Simulation summary

| Compound | Symmetry | System | Method | Result | lab value |
|---|---|---|---|---|---|
| CsRbAg2PdTe3 (001) surface | P2_1/m | - | r2SCAN meta-GGA | Ead (intact O2, r2SCAN) -0.38 eV | - |
| Hf6Ge7Se7 | P4/nmm | - | r2SCAN+rVV10 | modulus of rigidity (G) 71 GPa; Young's modulus of elasticity 173 GPa | - |
| Th3W4N12 | Im-3 | - | r2SCAN meta-GGA | calculated electronic band gap 0.00 eV | - |
| Y4BiTa11O36 | P-1 | - | r2SCANh | atomic volume 12.4 Å³ per atom | - |
| Ni16Ge14BAs | Pm | - | r2SCAN meta-GGA | atomic volume 13.1 Å³ per atom | - |
| CuSbF6 | R-3 | - | r2SCAN meta-GGA | modulus of rigidity (G) 11 GPa; Young's modulus of elasticity 24 GPa | - |
| BaTi4O9 (001) surface | Pmmn | - | r2SCAN meta-GGA | valence band maximum below the vacuum level 7.40 eV | - |
| RbScTe2 | R-3m | - | r2SCAN+rVV10 | bulk modulus B0 34 GPa | - |
| ScCrTa2O8 | Imm2 | - | HSE06 hybrid DFT | largest atomic magnetic moment 2.48 μB; μ0M 0.00 T; energy of the lowest non-ferromagnetic order relative to the ferromagnetic state -1 meV per magnetic atom | - |
| MgBe2F6 | C2/c | - | r2SCAN+U, scaled to measurement | r2SCAN+U-derived photon energy of Mn(II) emission 2.49 eV | - |
| La2Ni7Al3 (101) surface | P2/m | treated as non-magnetic | r2SCAN meta-GGA | E_surf 1.49 J/m2 | - |
| spinel CdAl2O4 (110) surface | - | - | r2SCAN meta-GGA | E_surf 1.62 J/m2 | - |
| Nb2OsAl3 | P6_3/mmc | - | r2SCAN meta-GGA | current spin polarization (I_maj − I_min)/(I_maj + I_min) 0.00 %; ωp,min over all directions 3.38 eV; ωp (maximum over directions) 3.54 eV; resistivity scaling figure of merit ρ0 × λ 15.5 10⁻¹⁶ Ω m²; resistivity × electron MFP, best axis 15.5 10⁻¹⁶ Ω m²; resistivity scaling figure of merit ρ0 × λ (worst axis) 15.5 10⁻¹⁶ Ω m² | - |
| AgMg2AlTe4 | I-4 | - | r2SCAN meta-GGA | modulus of rigidity (G) 15 GPa; Young's modulus of elasticity 40 GPa | - |
| Cs12Br13 | P2/m | - | r2SCAN+rVV10 | ρ 4.26 g/cc; decomposition energy (negative if stable) 22 meV/atom; atomisation energy per atom 3.11 eV atom⁻¹ | - |
| Ca4Sb2Te | I-42d | point defect V_Te[0], Te-rich chemical potentials | r2SCAN+rVV10 | energy of formation 4.40 eV | - |
| CsSr2Ir2Si7 | Cmcm | - | r2SCAN meta-GGA | formation energy per atom -0.51 eV atom⁻¹ | - |
| K2Zn3H8 | P2_1/c | - | HSE06 hybrid DFT | calculated electronic band gap 4.71 eV | - |
| Mg3Zn12AlOF31 | Cm | - | r2SCAN+rVV10 | formation energy per atom -2.90 eV atom⁻¹ | - |
| TbMnSi (001) surface | P4/nmm | - | r2SCAN meta-GGA | work function φ 2.66 eV | - |
| Y2RuO6 | P21/c | - | r2SCAN meta-GGA | modulus of rigidity (G) 46 GPa; Young's modulus of elasticity 116 GPa | - |
| NaAlGe | P4/nmm | - | r2SCAN meta-GGA | bulk modulus B0 42 GPa | - |
| BaO | P6_3/mmc | - | r2SCAN meta-GGA | ρ 6.20 g/cc; decomposition energy (negative if stable) 66 meV/atom; atomisation energy per atom 5.13 eV atom⁻¹ | BaO (Fm-3m): cohesive energy 5.1 eV per atom (six-coordinate structure); BaO (rock salt, Fm-3m): density 6.001 g/cm³ (296 K, X-ray density) |
| Ni3Cr2Te4 | P42/m | - | r2SCAN meta-GGA | formation energy per atom -0.17 eV atom⁻¹ | - |